Q: What does r²SCAN give for Ac3Ir in R3m?
A: The V/N is 40.7 Å^3/atom.

Q: What does optB88-vdW give for Ge5Te4I2 in Cm?
A: The V/N is 30.6 Å^3/atom.